* hexagonal Al6 Co1 Pt1 (P-6m2): DFT-r2SCAN density of states within about 0.2 eV of the Fermi energy 0.330 states/eV per atom
* tetragonal Cu3 P1 Te4 (I-42m), -1% isotropic strain within the (100) plane: DFT-r2SCAN density of states within about 0.2 eV of the Fermi energy 0.143 states/eV per atom, strain energy per atom 1.244 meV atom⁻¹, mean in-plane stress (negative in compression) -0.760 GPa
* TaMoN2 (Imm2): DFT-PBEsol density of states within about 0.2 eV of the Fermi energy 0.394 states/eV per atom
* monoclinic Ag2 In2 Sn1 (Cm): LDA (VWN) density of states within about 0.2 eV of the Fermi energy 0.367 states/eV per atom
* tetragonal As1 N2 Zr2 (I4/mmm), under an applied pressure of 2 GPa: LAK density of states within about 0.2 eV of the Fermi energy 0.168 states/eV per atom
* orthorhombic Au3 Mn1 (Cmmm): DFT-PBEsol (remark: not the ground state) density of states within about 0.2 eV of the Fermi energy 0.444 states/eV per atom, average band velocity magnitude at E_F 5.774 10⁵ m/s, spin polarization near the Fermi level -30.18 %, largest local spin magnetic moment μ_spin 3.924 μ_B
* monoclinic N1 Nb2 O1 P1 (P2/m): DFT-r2SCAN density of states within about 0.2 eV of the Fermi energy 0.454 states/eV per atom
* orthorhombic Ir1 Pt1 Ru1 W1 (Pmm2): DFT-PBE density of states within about 0.2 eV of the Fermi energy 0.880 states/eV per atom, average band velocity magnitude at E_F 3.280 10⁵ m/s